First-principles data

As2Pt2Sr in I4/mmm by r2SCAN meta-GGA -> volume 20.6 Å³/atom
ErLiSe2 in R-3m by r2SCAN meta-GGA -> density 6.10 g/cm³, energy above competing phases -56 meV/atom
(101) SnTe2Zr5 surface in I4/mcm by r2SCAN+rVV10 -> work function 3.75 eV
Bi2MgTe4 in Fd-3m by r2SCAN+rVV10 -> density 6.26 g/cm³, cohesive energy 2.84 eV/atom
FeP8Ru in C2 by r2SCAN meta-GGA -> formation energy -0.42 eV/atom
HgTiO3 in R3c by TASK -> theoretical band gap 2.33 eV
Al6As4O15 in P-1 by HSEsol -> formation energy -2.43 eV/atom
Cd2IP in Pna2_1 by r2SCAN meta-GGA -> formation energy -0.40 eV/atom
(112) CaFeMgO6Pr surface in P2_1 by r2SCAN meta-GGA (remark: may be polar) -> surface energy 1.37 J/m2
As4Ga4SZn in R3m by r2SCAN meta-GGA -> bulk modulus 73 GPa
AlCr3O12Rh in R-3 by r2SCAN+U -> shear modulus 34 GPa, Young's modulus 78 GPa
Mn2Pa in I4/mmm by r2SCAN meta-GGA -> formation energy 0.06 eV/atom
P4V in C2/c by r2SCAN meta-GGA -> depth of absorption at 30.4 nm by TDDFT 93.2 nm, depth of absorption at 58.4 nm by TDDFT 19.2 nm, reflectance at 30.4 nm by TDDFT 0.19 %, reflectance at 58.4 nm by TDDFT 21.6 %
AsSSc in P3m1 by PBEsol with the coupling to phonons -> Sommerfeld coefficient γ 2.69 mJ/(mol K²)
C2HfTi in R-3m by the bands' velocities (r2SCAN, with PBEsol's spin-orbit correction) -> plasma energy in r2SCAN 3.62 eV
GdTiMoO6 in Pna21 by r2SCAN+U -> bulk modulus 180 GPa